Simulation summary

PBE run on Ge2SSe, isolated sheet, -2% biaxial strain in its plane (remark: doubtful) finished: electron effective mass m* = 0.16 mₑ
PBE+D3(BJ) run on hexagonal BiVS4 (space group P-6m2), no spin finished: lattice parameter a = 3.459 Å, length of lattice vector c = 11.27 Å, crystallographic density Dx = 5.522 g/cm^3, ⟨dNN⟩ = 2.559 Å